DFT results

| Compound | Case | Method | Remark | Result |
|---|---|---|---|---|
| N vacancy in an m-HfO2(001) stack contacted on both sides by TiN(111) electrodes | in the electrode, 3.5 Å from interface 1, coordinated by 6 Ti, 6.3×10¹³ cm⁻² | DFT-PBEsol | one site in one model; not checked against measurements | formation energy with E_F at the electrode Fermi level, relative to N2 molecules 2.99 eV |
| nitrogen on oxygen's site in a stack of monoclinic ZrO2(010) sandwiched between TiN(001) electrodes | 3.4 Å from the electrode's outer plane at interface 1, in the monoclinic ZrO2, at a site bonded to 1 Ti + 2 Zr, 9.2×10¹³ per cm² | DFT-HSE06 | one site in one model; the defect moves or rebonds away from this site; includes a wider rearrangement of the stack; not checked against measurements | formation energy with E_F at the electrode Fermi level, relative to N2 and O2 molecules 2.94 eV |